Ge1 Se3 [P2₁/c]; r2SCAN+rVV10; magnetic moment per atom 0.00 μB per atom
Ga2O3 [I212121]; r2SCAN+U; magnetic moment per atom 0.00 μB per atom
PdSc2O4 [P-1]; r2SCAN; magnetic moment per atom 0.00 μB per atom
Cd1 Ge1 Na2 S4 [Pmn2₁]; r2SCAN+rVV10; magnetic moment per atom 0.00 μB per atom
Bi2 Ca1 Cr2 [P3̄m1]; r2SCAN; magnetic moment per atom 1.60 μB per atom
Ir1 Mn1 Ti2 [Fm3̄m]; r2SCAN; magnetic moment per atom 0.00 μB per atom
As4 Ca2 Fe3 Rh1 [P4₂/mcm]; r2SCAN (remark: the magnetic order is undecided); magnetic moment per atom 0.27 μB per atom
Li5 N2 Ni1 [P3̄m1]; PBEsol; magnetic moment per atom 0.12 μB per atom
In3 O5 [P2₁/c]; r2SCAN (remark: the magnetic order is undecided); magnetic moment per atom 0.00 μB per atom
InTiWN2 [C2/m]; r2SCAN; magnetic moment per atom 0.00 μB per atom
HfNb3TeS [P4mm]; r2SCAN; magnetic moment per atom 0.00 μB per atom
Ir2 O6 Si1 [P4₂/mnm]; r2SCAN; magnetic moment per atom 0.00 μB per atom